First-principles data

## bare GaN(10-10) surface, surface Ga atom (bonded to 3 N, and to C of the adsorbate; 0.1 Å above the adsorbate-free surface's top heavy atom) beside intact adsorbed C2H4, coverage 1.01 × 10¹⁴ cm⁻²
r²SCAN+rVV10 results
d<sub>min</sub>(Ga–N): 1.95 Å
length of the longest gallium–nitrogen bond: 2.02 Å
Ga–C bond length to the adsorbate: 1.98 Å

## monoclinic ZrO<sub>2</sub>, complex of interstitial fluorine and substitutional nitrogen on the oxygen site, charge -1, spin 1/2, on the O site with 3 Zr at a mean 2.09 Å, about C1 symmetry, nucleus: Zr with 6 O at 2.07 to 2.35 Å, 1 N at 2.13 Å and 1 F at 2.54 Å, 2.13 Å from the atom with the most spin
DD-PBE0 on HSE06 geometries results
remark: this charge is never the stable one; the isotropic part lacks core polarization
⁹¹Zr dipolar hyperfine term T (A∥ = a<sub>iso</sub> + 2T): -2.03 MHz

## Ta(110) with 0.8×10¹⁴ cm⁻² Br adsorbed on the terrace, etch step *Ta + *Br → TaBr(g) (the Ta is an adatom, and takes Br from the terrace), 1.23 nm² slab cell
r²SCAN+rVV10 results
remark: not checked against measurements; a higher saddle may lie on the way
kinetic barrier: 0.43 eV

## bare (111)-oriented nickel surface, surface Ni atom (bonded to H and 9 Ni; level with the adsorbate-free surface's top heavy atom; one of 2 alike) beside reacted EtSH (split into C2H5S (on Ni) and H (on Ni)), coverage 1.20 × 10¹⁴ cm⁻²
PBEsol ΔSCF on r²SCAN+rVV10 geometries results
remark: its lab check passed, but had no case like this; other products may be lower; about the mean of a spin-split line
Ni 2p3/2 relative binding energy (substrate line set to zero): -0.20 eV

## GaP [F-43m], interstitial Ni at the P core of the 90° Shockley partial, Burgers vector 1/6⟨112⟩, line along ⟨110⟩, glide plane (111), core structure: glide set, with the double-period reconstruction, one defect per 15.4 Å of line
HSE06 on r²SCAN geometries results
remark: the same calculation in r2SCAN missed its lab check in Si
E<sub>b</sub> to the dislocation (q = 0, E<sub>b</sub> > 0 attractive): 0.76 eV

## Re [P6<sub>3</sub>/mmc], unsupported (10-10) film with a thickness of 0.72 nm, made, 6 atomic planes, top and bottom Re-terminated and truncated 0.80 Å above the next plane, [1-210] transport at 300 K
PBEsol + non-self-consistent spin-orbit coupling on rescaled r²SCAN geometries results
remark: not checked against measurements
ballistic conductance per unit width G/W: 10.5 G₀/nm
ballistic conductance per unit area: 1.14 ×10¹⁵ S/m²
ballistic conductance per area normalized to the bulk value: 1.17
σ/σ<sub>bulk</sub> in the constant relaxation time approximation with τ = τ<sub>bulk</sub>: 0.976

## amorphous Ga-Zn oxide (Ga:Zn = 5:1), O atom (neighbours Ga at 1.81 Å (which has 4 O), Ga at 1.88 Å (4 O), Ga at 1.88 Å (5 O)), defect-free, quenched sample 5, 1 eV broadening, energy scale calibrated to ZnO's measured peak
r²SCAN with half a core hole results
remark: such values missed their lab check; a learned potential made the glass
O K-edge onset energy (σ = 0.25 Mb): 533.32 eV
centroid energy of the O K-edge absorption spectrum between 528 and 548 eV: 539.65 eV
energy position of peak 1 of 2 in the O K-edge X-ray absorption near-edge structure: 536.3 eV
O K-edge absorption peak energy (2nd of 2 peaks): 538.3 eV

## amorphous ternary oxide containing indium and gallium in a mole ratio of 1 to 5, O atom (bonded to 1 In and 2 Ga; 2.80 Å from the defect) at interstitial H (charge -1; as H on metal; nearest metals Ga at 1.6 Å, In at 2.3 Å, Ga at 3.0 Å, In at 3.1 Å and Ga at 3.2 Å)
HSE06 on r²SCAN geometries results
remark: such values missed their lab check; a learned potential made the glass; usually not the lowest form at this charge
¹⁷O NMR quadrupolar coupling parameter C_Q: 6.17 MHz

## amorphous ternary oxide containing indium and gallium in a mole ratio of 1 to 2, H atom (neighbours Ga at 1.51 Å (which has 3 O); nearest O at 2.56 and 2.58 Å) at an O vacancy holding one H (charge -1; as H on metal; the missing O was bonded to 1 In and 2 Ga; nearest metals Ga at 1.7 Å, Ga at 1.9 Å, In at 2.2 Å, In at 3.2 Å and Ga at 3.5 Å)
HSE06 on r²SCAN geometries results
remark: such values missed their lab check, which had only other elements; a learned potential made the glass; the structure isn't a minimum in HSE06; metals trap two of the electrons, and in HSE06 such forms are almost never as stable as charge +1
²H quadrupolar coupling constant (C_Q): 0.088 MHz
asymmetry parameter of the nuclear quadrupole interaction: 0.04

## hydroxylated (101) face of α-cristobalite SiO<sub>2</sub> with 4.9 OH nm⁻² present as single silanols, band of the Si-O stretch of O bonded to Hf and Si (mixed with the Hf-O stretch of O bonded to Hf and Si; one mode per cell) at the reacting site before the step O-HfCl2(OH)* + H2O → O-HfCl(OH)2* + HCl (earlier: HfCl4 binds at O-H and loses Cl as HCl, then H2O replaces the grafted group's Cl with OH, releasing HCl), 1.6 nm² per periodic cell
rev-vdW-DF2 results
remark: such values missed their lab check in r2SCAN+rVV10
ω<sub>harm</sub>: 983 cm⁻¹

## Ni(EtCp)2 adsorbed on Ni/Si-terminated NiSi(111) precovered with 3.9 CH3 per nm², slab cell with a surface area of 1.54 nm²
rev-vdW-DF2 results
closest C(ads)–Si(surf) contact: 1.97 Å
longest carbon-carbon bond length in the adsorbate: 1.55 Å
r<sub>max</sub>(Ni–C), adsorbate-internal bonds: 2.14 Å

## bare C54-TiSi2(001), surface Si atom (bonded to Si and Ti, and to N and Co of the adsorbate; 0.3 Å above the adsorbate-free surface's top heavy atom) beside reacted Co(CO)3(NO) (split into C3CoO3 (on Si and Ti), N (on Si and Ti) and O (on Si and Ti)), coverage 0.64 per nm²
r²SCAN on r²SCAN+rVV10 geometries results
remark: the thin slab distorts; the surface is metastable, as it has a lower form; other products may be lower
ground-state Bader charge of Si: 0.88 e
Q<sub>Bader</sub> of Si (final state, incl. core-hole charge): 0.18 e

## Zr_Ti-doped cubic SrTiO<sub>3</sub> (Pm-3m) at 6.25% Ti-site occupancy (1.0×10^21 cm^-3), neutral dopants in a periodic supercell, undoped r2SCAN lattice parameters, without SOC
LAK on r²SCAN geometries results
remark: not checked against measurements; forms that distort the whole host were lower
relative conduction band velocity at E<sub>F</sub> assuming one electron per dopant (doped over undoped, with the dopant-array band-folding correction): 1
unfolded conduction band (CB) weight at the Fermi level for an electron density equal to the dopant density: 81 %
site-projected CB weight on Zr (at the filling level for 1 electron/dopant): 1.5 %
CB weight on replaced host atom (undoped, at E<sub>F</sub> for n = N<sub>dopant</sub>): 6.1 %

## TiB<sub>2</sub> [P6/mmm], niobium diffusing by the vacancy mechanism, substitutional on the Ti site, paired with V_Ti
r2SCAN meta-GGA results
q<sub>Bader</sub>(Nb) at the transition state: 1.32 e
μ(Nb) at the transition state: 0 μ_B
relaxation volume at the saddle point: 6.2 Å3
d<sub>min</sub>(Nb-B) at the TS: 2.14 Å
d<sub>min</sub>(Nb-Ti) at the TS: 2.68 Å

## amorphous InGaZnO_x (In/Ga/Zn molar ratio 3/2/1), O atom (bonded to 3 In and 1 Zn; 2.72 Å from the defect) at an O vacancy with one H 3.5 Å away (charge -1; as H on metal; the missing O was bonded to 1 Ga and 3 Zn; the metals nearest to the vacant site are Zn at 1.5 Å, Ga at 1.7 Å, Zn at 2.0 Å, In at 3.3 Å and Ga at 3.5 Å)
LAK on r²SCAN geometries results
remark: such values missed their lab check; a learned potential made the glass; metals trap two of the electrons, and in HSE06 such forms are almost never as stable as charge +1
¹⁷O NMR quadrupolar coupling parameter C_Q: -2.73 MHz

## amorphous Ga2O3, Ga atom (neighbours O at 1.85, 1.87, 1.89, 1.97 and 2.12 Å; nearest metal Ga at 3.00 Å; 4.21 Å from the defect) at an O vacancy with one H 2.1 Å away (charge 0; as H on metal; the missing O was bonded to 2 Ga; the metals nearest to the vacant site are Ga at 1.2 Å, Ga at 2.2 Å, Ga at 3.2 Å, Ga at 3.5 Å and Ga at 3.5 Å)
LAK on r²SCAN geometries results
remark: not checked against measurements; a learned potential made the glass; the isotropic part lacks core polarization; this form is never the stable one in HSE06
A<sub>iso</sub>(⁶⁹Ga): 20.8 MHz
⁶⁹Ga hyperfine tensor eigenvalue closest to zero: 19.4 MHz
⁶⁹Ga hyperfine principal value (intermediate in magnitude): 19.9 MHz
gallium-69 principal hyperfine parameter A of largest magnitude: 23.2 MHz